Computed values

According to r²SCAN on r²SCAN+rVV10 geometries, a C atom (in C8H13HfO; bonded to 3 H and C) of the adsorbed product of the step O-H* + Hf(MeCp)2Me(OMe) → O-Hf(MeCp)Me(OMe)* + MeCpH on low-cristobalite SiO2 (101) facet terminated by single silanols at 4.9/nm² (adsorbed at an areal density of 0.61/nm²) (remark: the product may have lower forms) has a Q_Bader of C (ground state) of 0.03 e, an atoms-in-molecules (AIM) charge on C with the core vacancy present and its charge counted of -1.12 e and an increase in the adsorbate's Bader electron population with the core hole (an overestimate of the charge transfer) of 0.08.
According to PBE0-D3(BJ)//ωB97X-D3(BJ), gaseous SiCl2 (name: silicon dichloride) has a vertical IP of 9.93 eV and an adiabatic IP of 9.46 eV.